Simulation summary

When Pt4Cu5Ag in Pmmm is calculated with r²SCAN, the ε1 at 633 nm is -7.7 and the Im(ε) at 633 nm is 18. We ran r²SCAN on Au1 La1 Pb1 in P6_3/mmc, hexagonal and found that its ε1 at 633 nm is -0.08 and its Im(ε) at 633 nm is 18.